A neutral N interstitial in Zr2Ta4C5Si [Pm] (24-atom cell) was studied in PBEsol, where its near-Fermi-level density of states (DOS, window half-width ≈ 0.4 eV) equals 0.320 states/eV per atom.
the Hg₂SiS₄(101) surface [I-42m] (10.1 Å thick film) was studied in HSE06, where its ionisation energy equals 6.8 eV.
Cl substituting for Se (site 3 of 3) in In6GaTe4Se3 [Cm] (1 in 9) was studied in PBEsol, where its ΔE_sub equals -0.3 eV.
A neutral Br vacancy in Tl6SBr4 [P4/mnc] (44-atom cell, from the pure elements) was studied in PBEsol, where its defect formation enthalpy ΔH_f equals 2.9 eV.